Task: estimate the PET-OMat-S+D3(BJ) (machine-learned potential) result for WMoS2Se2 (Pm) (-1% biaxial strain in the (001) plane).
Answer: strain energy 2.738 meV/atom and average of the two in-plane principal stresses (tension taken as positive) -2.391 GPa

Task: estimate the PET-OMat-S (machine-learned potential) result for AlGaYN3 (Imm2) ((001) in-plane biaxial strain of +1.6%).
Answer: strain energy 7.127 meV/atom and average of the two in-plane principal stresses (tension taken as positive) 6.164 GPa

Q: What does DFT (PBE) give for HgKRbO2 (I4mm) (+1.2% strain applied along the [001] axis)?
A: The strain energy is 0.586 meV/atom and the uniaxial stress (+ tensile, − compressive) is 0.665 GPa.

Task: estimate the PBE+U result for SbNiO3 (R3).
Answer: net magnetic moment μ 0.00 μB per atom

Q: What does DFT (PBE) give for ordered In0.25Ga0.75N (P3m1)?
A: The effective mass of electrons is 0.10 m0.

Q: What does DFT (r2SCAN) give for Pb2Co2RuMn (P-3m1) (+0.75% strain applied along the [1-100] axis)?
A: The calculated electronic band gap is 0.00 eV.

Task: estimate the DFT (PBE) result for Bi2FeAlO6 (R3) (+1.2% uniaxial strain along [1-100]) (remark: not the ground state).
Answer: net magnetic moment μ 0.50 μB per atom

Q: What does GFN1-xTB (tight binding) give for ordered In0.4Ga0.4Al0.2P (Cm) ((010) in-plane biaxial strain of -1%)?
A: The volume is 23.1 Å³/atom.

Task: estimate the MACE-MPA-0 (machine-learned potential) result for Sn2PbBaO6 (Pmm2) (remark: without LO-TO splitting).
Answer: maximum zone-center phonon frequency (no LO-TO splitting) 622 cm-1

Task: estimate the r²SCANh result for NbCo3Li2O8 (R-3m).
Answer: calculated electronic band gap 2.87 eV

Task: estimate the DFT (PBEsol) result for SnSi11 (P3m1).
Answer: lattice parameter a 3.900 Å, c lattice constant 19.19 Å, density 2.810 g/cm^3 and mean nearest-neighbour (NN) spacing 2.365 Å

Q: What does WC give for Mn2Te3 (R-3c) ((0001) in-plane biaxial strain of -1.6%)?
A: The net magnetic moment μ is 0.00 μB per atom.